r2SCAN ΔSCF on r2SCAN+rVV10 geometries gives a C atom (in C8H23HfN4; bonded to 3 H and N; C-N 1.45 Å; one of 2 alike) of the adsorbed product of the step O-Hf(NEtMe)3* + Me2NNH2 → O-Hf(NEtMe)2(NHNMe2)* + HNEtMe (earlier: Hf(NEtMe)4 binds at O-H and loses NEtMe as HNEtMe) on (101)-oriented α-cristobalite SiO2 with a single-silanol surface concentration of 4.9 × 10¹⁴ cm⁻² (0.61 nm⁻² coverage) (remark: not checked against measurements; the product may have lower forms) a core-level C 1s binding-energy shift (relative to C bonded to 3 H and N in gaseous Me2NNH2, a mean over 2 such atoms) of -0.72 eV, an initial-state part of the C 1s shift (relative to C bonded to 3 H and N in gaseous Me2NNH2, a mean over 2 such atoms) of 0.27 eV and a final-state (screening) part of the C 1s shift (relative to C bonded to 3 H and N in gaseous Me2NNH2, a mean over 2 such atoms) of -0.99 eV.